Computed values

r2SCAN predicts that HfBeSi in P63/mmc has a bulk elastic modulus of 153 GPa. r2SCAN+rVV10 predicts that Ag3GeTe4 in I-42m has a bulk elastic modulus of 49 GPa.